| formula | space group | system | functional | remark | result |
|---|---|---|---|---|---|
| GeTiO3 | R-3, rhombohedral | free-standing 2D crystal, 2-layer slab | rVV10 | - | electron affinity (EA) 3.91 eV |
| Ge2SnSiO8 | Pmmm | - | GGA-PBEsol | - | hole effective mass (harmonic mean over directions) 1.430 m_e; G_VRH 127.1 GPa; modulus of elasticity (Hill average) 322.5 GPa; maximum phonon frequency at Γ (simulation cell) 861.7 1/cm; ΔH_mix relative to GeSiO4 (Pmmm) and GeSnO4 (Pmmm) 30.31 meV atom⁻¹ |
| MnAu2 | I4/mmm | (001) surface, 17.4 Å film | GGA-PBE | doubtful: it includes the strain energy of another functional's geometry | surface energy σ 1.20 J m⁻² |
| In2GaSn3 | I-4m2, tetragonal | - | GGA-PBE | - | atomic volume 26.9 Å^3/atom |
| Ni3AgCu2Sn2 | Cmmm, orthorhombic | Zn-for-Cu substitution (next to 8 Ni and 4 Sn), doped with 25% zinc | GGA-PBE | - | unit-cell edge length a 8.648 Å; lattice constant b 12.50 Å; cell parameter along the c axis 4.336 Å; mean distance between the dopant and its 12 nearest neighbours 2.779 Å; relative change in volume per atom 1.146 % |
| full-Heusler TiRu2Al | - | neutral Ti-on-Ru antisite, 32-atom supercell, elemental reference states | AM05 | doubtful: it includes the strain energy of another functional's geometry | formation enthalpy 0.55 eV |
| CrSiTe3 | R-3 | neutral Si-on-Te antisite, 30-atom cell | rVV10 | - | average outward movement of the atoms coordinating the defect site -0.056 Å; maximum host-atom displacement 0.235 Å |
| B2S2Te | P-3m1, trigonal | - | PBE+D3(BJ) | - | ΔHf 0.04 eV per atom |
| Pt3In7 | Im-3m, cubic | neutral native Pt interstitial, In-rich limit, 40-atom supercell | GGA-PBEsol | - | formation enthalpy 2.31 eV |
| LiAlBr4 | Cmmm, orthorhombic | neutral Li-on-Al antisite, periodic cell with 48 atoms | GGA-PBEsol | doubtful: the moment doesn't fit the electron count, so bands are partly filled on this k-mesh | net spin magnetic moment per cell 1.27 μ_B; maximum atom-resolved spin moment 0.109 μ_B |
| rhombohedral CsGeBr3 | R3m | (11-20) surface, 12.0 Å film | GGA-PBE | - | theoretical electronic band gap 2.24 eV |
| CoWMo2Si8 | Immm | - | GGA-PBEsol | doubtful: the cell and its end members may not have kept one structure | ΔH_mix relative to WMoSi4 (Cmmm) and CoMoSi4 (Cmmm) -17.77 meV atom⁻¹ |
| CoSBr | Pmmn, orthorhombic | free-standing 2D crystal, 2-layer slab | rVV10 | - | density of states within about 0.2 eV of the Fermi energy 0.295 states/eV per atom |
| HfZrCN | R3m, rhombohedral | neutral native N interstitial, periodic cell with 28 atoms | GGA-PBE | - | maximum host-atom displacement 0.166 Å |
| Ti3Co20B6 | Fm-3m | - | DFT-LDA | - | density of states within about 0.4 eV of the Fermi energy 1.150 states/eV per atom; DOS spin polarization near EF -37.88 %; maximum atom-resolved spin moment 0.999 μ_B |
| In6AlGaAs4Sb4 | Pm | - | GGA-PBE | - | ΔH_mix relative to In3GaAs2Sb2 (R3m) and In3AlAs2Sb2 (R3m) 0.354 meV atom⁻¹ |